First-principles data

At the PBE+D3(BJ) level, the (001) surface of CuZn2As2O8 (P-1) (18.8 Å film) shows a VBM depth below vacuum of 7.63 eV.
At the PET-OMAD-S (machine-learned potential) level, PbSnSi2Ge4 (Cm, No. 8) shows a GH of 28.80 GPa, an aggregate Young's modulus Y (VRH) of 73.86 GPa, a highest zone-center phonon frequency of the computed cell of 373.3 cm^-1, an enthalpy of mixing ΔH_mix from the Cm end members SnSiGe2 and PbSiGe2 of 2.271 meV per atom, a Voigt-Reuss-Hill Poisson ratio ν_VRH of 0.282 and a longitudinal wave velocity of the polycrystalline aggregate of 4.139 km s⁻¹.
According to PBE, the (10-10) surface of WN (P63mc) (5.1 Å film) has a mean nearest-neighbor separation of 1.920 Å, a film thickness (nucleus to nucleus) of 3.482 Å and a shortest nearest-neighbor distance of 1.920 Å.
At the r²SCAN+D3(BJ) level, a two-dimensional crystal of YCI (C2/m, No. 12) (1 monolayer) shows a ΔHf of -1.19 eV per atom.
According to r2SCAN, A15 V3Ge (Pm-3n, No. 223) has a near-Fermi-level density of states (DOS, window half-width ≈ 0.4 eV) of 1.196 states/eV per atom.
According to PET-MAD-S 1.6 (machine-learned potential), MoW2TaP4 (Pmm2, No. 25) has a bulk modulus B0 of 214 GPa.
At the LDA level, S substituting for C in Hf2TiCN2 (P3m1) (1 in 4) shows a near-Fermi-level density of states (DOS, window half-width ≈ 0.4 eV) of 0.311 states/eV per atom.
At the PBEsol level, P substituting for Si (P_{Si}) (site 1 of 3) in 6H-SiC (1/24 substitution) shows a lattice constant a of 3.082 Å, a lattice parameter c of 15.09 Å, a ⟨dNN⟩ (dopant site, 4-fold coordination) of 1.833 Å and an atomic volume change ΔΩ/Ω0 of -0.453 %.